Computed values

Q: What does LAK give for the (1 0 0) surface plane of Hg2SeTe in #31 (9.0 Å film)?
A: The ionization potential is 5.3 eV.

Task: estimate the HSE03 result for Sc2MoGa5 in #107.
Answer: theoretical band gap 0.0 eV

Task: estimate the r²SCAN result for the (11-20) surface plane of LiNbO3-type LiReO3 (7.6 Å film).
Answer: density of states within about 0.2 eV of the Fermi level 0.339 states/eV per atom

Q: What does r²SCAN give for Rb2BaCd2S4 in #12?
A: The electron effective mass is 0.31 m_e.

Task: estimate the PET-OMat-S+D3(BJ) (machine-learned potential) result for the (0 0 1) surface plane of SrPtH4 in #71 (3.5 Å film).
Answer: surface energy 0.4 J/m2

Q: What does r²SCAN give for the (0 0 1) surface plane of Ir2Rh in #71 (4.0 Å film)?
A: The density of states within about 0.2 eV of the Fermi level is 1.842 states/eV per atom.

Q: What does r²SCAN give for a neutral vacant platinum site (12-fold site) in CaPt3P in #12 (30-atom cell, from the pure elements)?
A: The formation energy is 1.3 eV.

Task: estimate the HSE03 result for a slab model of the (010) surface of Ta2NbP (about 14 Å thick (on the ordered crystal's own axes), with V for the outermost Nb).
Answer: density of states within about 0.2 eV of the Fermi level 0.620 states/eV per atom

Task: estimate the PBEsol result for SrPt2ZnGe in #119.
Answer: formation energy -0.7 eV/atom

Q: What does r²SCAN give for a silicon substitutional on carbon (next to 3 Ni and 6 Ti) in TiNiC in #189 (1 in 9)?
A: The substitution energy is 0.4 eV.

Task: estimate the PET-OMat-S (machine-learned potential) result for a neutral Se vacancy (next to 3 Cu and 1 Si) in Cu2SiSe3 in Imm2 (30-atom cell, from the pure elements).
Answer: formation energy 2.0 eV

Q: What does r2SCAN+SOC give for a neutral hafnium-on-titanium antisite defect in HfTiN2 in #166 (28-atom cell, from the pure elements)?
A: The formation energy is 0.1 eV.

Task: estimate the PET-MAD-S 1.6 (machine-learned potential) result for a phosphorus substitutional on germanium in GeSi7 in #12 (1 in 6).
Answer: substitution energy 0.1 eV

Q: What does PBEsol give for ScMnRuSi2 in I-4m2?
A: The bulk modulus is 163 GPa.

Task: estimate the r²SCAN result for the (001) surface of NbWB in Cmcm (4.7 Å film).
Answer: surface energy 3.8 J/m2

Q: What does HSE06 give for Au8Ag2InGa in #12?
A: The volume is 18 Å³/atom.